Calculated properties

| formula | symmetry | method | rms displacement at 298 K (Mn, c) [Å] | rms displacement at 298 K (Mn, perpendicular to c) [Å] | rms displacement at 298 K (Pd, c) [Å] | rms displacement at 298 K (Pd, perpendicular to c) [Å] |
|---|---|---|---|---|---|---|
| Mn₇Pd₉ | No. 139 | DFT-r2SCAN | 0.076 | 0.079 | 0.078 | 0.072 |